RuCo5Al6 (space group Cmmm), (010) surface plane, 18.1 Å thick film by BEEF-vdW (remark: doubtful: it includes the strain energy of another functional's geometry) → surface energy γ 2.44 J/m2
SnGe (space group P-4m2), neutral Cu interstitial, 32-atom cell, Ge-rich by PBEsol → formation energy 1.12 eV
HfZrS2Se2 (space group Cm), sheet, 3L by rev-vdW-DF2 (remark: doubtful) → electron affinity χ 5.43 eV
La2RhCo3As4 (space group C222), Bi-for-As substitution (Bi_As) (site 1 of 3), substituted fraction x = 1/12 by r2SCAN → ΔE_sub 2.16 eV
ScNi2Ge2 (space group I4/mmm), (100) surface plane, 3.9 Å thick film by PBEsol → surface energy γ 1.55 J/m2
Pt3Sn2 (space group Cmcm), In-for-Sn substitution (In_Sn) (7-fold site), substituted fraction x = 1/12 by MS-PBEl (remark: doubtful: it includes the strain energy of another functional's geometry) → ΔE_sub 0.43 eV
Ag2AsS3 (space group Imm2), (010) surface plane, 17.1 Å thick film by r²SCAN+D3(BJ)-ATM → work function 5.64 eV
Sn5Ge7 (space group P3m1), neutral Ge vacancy (site 7 of 7), 36-atom cell by r2SCAN → average outward breathing displacement of the defect's nearest neighbours -0.513 Å, max. displacement of host atoms 2.178 Å
CdHgAsBr (space group Pmma), sheet, 1 layer by HSE06+D3 → cleaving energy 0.27 J/m2
Ti5MnIr6 (space group P2/m) by PBEsol (remark: not the ground state) → vL (polycrystal) 5.133 km s⁻¹, transverse elastic wave velocity in the polycrystal 2.638 km s⁻¹, Debye characteristic temperature from elastic data 361.8 K
Hf3ScZn2Al6 (space group R3m) by r2SCAN → formation energy -0.49 eV atom⁻¹
MgScNiCu (space group F-43m), neutral Mg-on-Cu antisite (Mg_Cu), relative to the pure elements, supercell of 32 atoms by LDA (remark: doubtful: it includes the strain energy of another functional's geometry) → formation energy 0.44 eV
Ti4ZnAl11 (space group P4mm), Cd-for-Al substitution (Cd_Al) (site 4 of 7), x_Cd = 4.55% by HSE06 → electronic DOS in a window of about ±0.4 eV centered on the Fermi energy 0.302 states/eV per atom
KYRuH6 (space group F-43m), neutral Y-on-Ru antisite (Y_Ru), simulation box of 72 atoms by PBEsol → total spin magnetic moment of the cell 1 μB
CePtBi (space group F-43m), Pd substituting for Pt, 1 in 8 by PBEsol → electronic DOS in a window of about ±0.4 eV centered on the Fermi energy 2.621 states/eV per atom, spin polarization near the Fermi level 66.97 %, total spin magnetic moment of the cell 7.482 μB, maximum site-projected spin moment 0.803 μB
CdHg3Zn2S6 (space group P3m1), neutral S vacancy (V_S) (site 1 of 6), relative to the pure elements, supercell of 36 atoms by optB88-vdW (remark: doubtful: it includes the strain energy of another functional's geometry) → formation energy 1.23 eV